With r2SCAN molecular dynamics, we obtain for a recoiling O atom in HfO2 (monoclinic baddeleyite structure, axes a < b < c, β = 99°, bonded to 3 Hf, 192-atom cell at 0 K, kicked about 3° off [001], 69° from pointing at a bonded neighbour, on a line that passes 1.0 Å from the O atom 2.6 Å ahead) a maximum PKA displacement at a recoil energy of 11.9 eV of 2.06 Å, a maximum PKA displacement at a recoil energy of 14.3 eV of 2.28 Å, a maximum PKA displacement at a recoil energy of 17.2 eV of 2.54 Å, a maximum PKA displacement at a recoil energy of 20.6 eV of 3.31 Å and a maximum PKA displacement at a recoil energy of 22.6 eV of 4.08 Å.